Simulation summary

With HSE06, we obtain for substitutional lanthanum on the hafnium site (LaHf) in m-hafnia (charge 0, spin 1/2, about C1 symmetry, nucleus: Hf with 7 O at 2.03 to 2.22 Å, 3.12 Å from the atom with the most spin) (remark: the isotropic part lacks core polarization) a ¹⁷⁷Hf Fermi contact hyperfine interaction of -7.31 MHz and a dipolar ¹⁷⁷Hf hyperfine coupling constant T (A∥ = a_iso + 2T) of -0.32 MHz.